At the r2SCAN level, O-site C neighboring Zr-site La (C_O–La_Zr) in HfZrO4 [Pc] (polar orthorhombic phase, Hf and Zr in alternate (001) planes, charge 0, at a 3-fold site of O, C1 symmetry, atom: the defect's C, with 1 O, 1 Hf, 2 Zr and 1 La as neighbours) shows an Einstein frequency along the stiffest axis (all other atoms fixed) of 775 1/cm, an Einstein wavenumber along the intermediate principal axis (all other atoms fixed) of 718 1/cm and a ν̃_E (softest axis, all other atoms fixed) of 398 1/cm.